| crystal | symmetry | system | theory | remark | ionization energy [eV] |
|---|---|---|---|---|---|
| LaOBiSeS | - | isolated sheet | PBEsol+D3(BJ) | - | 5.3 |
| Sb2SeTe2 | R3m, no. 160 | isolated sheet, 3 layers | PBEsol+D3(BJ) | doubtful | 4.3 |